Calculations on ThFe2Si2 in I4/mmm (-3.6% uniaxial strain along [100]) with PET-OMat-S (machine-learned potential) yield a minimum optical phonon frequency ω_min at the Γ point (imaginary modes negative) of 130.1 1/cm.
Calculations on Mn2SeTe in P3m1 with HISS (remark: not the ground state) yield a minimum optical phonon frequency ω_min at the Γ point (imaginary modes negative) of 43.79 1/cm.